We ran rev-vdW-DF2//r2SCAN+rVV10 on the etch step (*O)3Si(OH) + HF(g) → (*O)3SiF + H2O(g) (HF replacing OH, with a neighbouring group of the surface as the proton's relay) on amorphous SiO2 surface bearing 4.1 OH per square nanometre (Si site with initial Si–O bond lengths of 1.60, 1.63, 1.64 and 1.64 Å, cell area 1.45 nm²) (remark: not checked against measurements; one patch of a glass that a learned potential made; one site of one small amorphous model; the surface is metastable, as it has a lower form) and found that its reactant adsorption energy before reaction (negative means binding) is -0.53 eV, its reaction energy ΔE = E(separated products) − E(separated reactants) is -0.30 eV, its ΔE_rxn (separated reactants → adsorbed products, before desorption) is -0.43 eV and its desorption energy of the product molecule is 0.12 eV.